Computed values

formula	symmetry	system	theory	remark	result
Ba2 Ga1 Pd1 Rh1	P4/nmm	-	r²SCAN	doubtful	density of states within about 0.2 eV of the Fermi level 0.387 states/eV per atom
Ag3PS3	R3c	-	r²SCAN	-	volume 21.1 Å³ per atom
Bi1 Ga1 Hf2 Ni2	I-42d	-	r²SCAN	-	volume 18.2 Å³ per atom
Zn3 Zr2	Fdd2	-	PET-OMat-S (machine-learned potential)	-	lowest optical phonon at the zone centre (negative if imaginary) 83.39 cm⁻¹
P1 V3	Pm-3n	arsenic incorporated on the phosphorus sublattice, 1 in 8	LDA	doubtful: it includes the strain energy of another functional's geometry	substitution energy 0.89 eV
(100)-oriented Hf1 O1 Ti2 surface	Cmmm	4.6 Å film	SCAN+rVV10	-	density of states within about 0.2 eV of the Fermi level 0.950 states/eV per atom
Al2 As1 B6 P2 Sb5	Cm	-	PBEsol	-	volume 18.0 Å³ per atom
Ba2 Ge1 Pb1 S8 Sr2	Pm	-	HSE06	-	median energy of the optical transitions 7.075 eV
(11-20)-oriented Ni1 O2 Pt1 surface	R-3m	5.7 Å film	PBEsol	not the ground state	mean distance to the nearest neighbour 1.901 Å; distance between the film's outermost nuclei 4.298 Å; shortest distance between two atoms 1.877 Å
Co6 Ni6 Pd1 Pt3	Fmm2	-	PBEsol	-	magnetic moment 1.04 μB per atom
Sc2Hf2Zr	R-3m	(10-11) surface, 8.2 Å film	optB88-vdW	-	density of states within about 0.2 eV of the Fermi level 1.474 states/eV per atom
C1 S2 Sc4 Se1	Cmmm	-	PET-MAD-S 1.6 (machine-learned potential)	-	bulk modulus 99 GPa
C3 Ta2 Ti1	Pmmm	neutral antisite titanium on the tantalum sublattice (site 2 of 3), 48-atom cell, from the pure elements	vdW-DF3-opt1	doubtful: it includes the strain energy of another functional's geometry	formation energy -0.52 eV
Ag1 La2 Si3	Fmmm	neutral silicon vacancy (site 1 of 2), 24-atom cell	N12	-	density of states within about 0.4 eV of the Fermi level 0.555 states/eV per atom
barium silicofluoride (BaSiF6)	Fm-3m	(001) face, 12.8 Å film	HISS+SOC	doubtful: it includes the strain energy of another functional's geometry	surface energy 0.27 J/m²
ordered Rb0.5K1.5CuAs	Pm	neutral hydrogen in an interstitial position, 32-atom cell, from the pure elements	r²SCAN	-	formation energy 0.65 eV
Cl6 Mg2 Mn1	-	neutral chlorine vacancy (next to 1 Mg and 2 Mn) in a sheet, 27-atom cell	r²SCAN	-	net spin moment of the cell 14 μB; largest spin moment on one atom 4.571 μB
Se1 Te5 Zn6	Cm	-	LC-ωPBE	-	calculated widest gap near the Fermi level 6.622 eV; calculated gap between filled and empty levels 6.622 eV
Ru2PtAg	R3m	(11-20) surface, 5.4 Å film	BEEF-vdW	doubtful: it includes the strain energy of another functional's geometry	surface energy 2.03 J/m²
(10-10)-oriented Ga5 Ir1 Sc3 surface	P-62m	17.1 Å film	HSE06	-	calculated band gap 0.00 eV
(100)-oriented Fe1 La1 Ru1 Si2 surface	I-4m2	8.2 Å film	vdW-DF-cx	-	density of states within about 0.2 eV of the Fermi level 0.749 states/eV per atom; spin polarisation near the Fermi level -9.09 %; largest spin moment on one atom 2.106 μB
Mo3 Ta5	C2/m	zirconium incorporated on the tantalum sublattice (site 3 of 3), 1 in 15	PET-MAD-S 1.6 (machine-learned potential)	-	substitution energy 0.44 eV
BaGa2SiSe6	P1	-	r²SCAN	-	lattice constant a 6.471 Å; lattice constant b 6.574 Å; lattice constant c 6.721 Å
(11-20)-oriented Na1 S1 Se1 Y1 surface	R3m	8.0 Å film	r²SCAN	-	ionization energy 5.16 eV